HSE06 gives Hg replacing Zn (site 4 of 4) in MgCdZn4Te6 [P3m1, no. 156] (1 in 12) a calculated width of the largest electronic gap close to EF of 1.731 eV and a calculated energy gap between occupied and unoccupied states of 1.731 eV.
HSE06 gives LaScZn4 [F-43m, no. 216] a near-Fermi-level density of states (DOS, window half-width ≈ 0.4 eV) of 0.481 states/eV per atom.
GW (G₀W₀@r2SCAN) gives neutral Ca on the Fe site in CaFeO2Cl [C2/m, no. 12] (30-atom cell) (remark: not the ground state) a calculated width of the largest electronic gap close to EF of 1.037 eV and a calculated energy gap between occupied and unoccupied states of 1.037 eV.
PBEsol predicts that a neutral At vacancy in TlAt [Fm-3m] (32-atom cell) has a calculated energy gap between occupied and unoccupied states of 0.000 eV.